{"formula": "sulfur impurity at the Σ5 (210)[001] symmetric tilt boundary in fcc copper", "case": "Cu-site substitution, solute areal density 7.0 nm⁻²", "xc": "r2SCAN", "remark": "the solute changed the boundary's structure", "minimum S-Cu distance [Å]": 2.25, "QTAIM (Bader) atomic charge of the S solute [e]": -0.81, "grain boundary expansion relative to the clean boundary, measured along the boundary normal [Å]": 0.25}